Simulation summary

crystal  space group  system  functional  result
orthorhombic AlAuSe₂  Pmn2₁, No. 31  free-standing 2D crystal, 1 layer  PBE+D3(BJ)  computed band-gap energy 0.73 eV
orthorhombic Pb₂SrBaO₆  Imm2, No. 44  -  AM05  volume 15.4 Å³/atom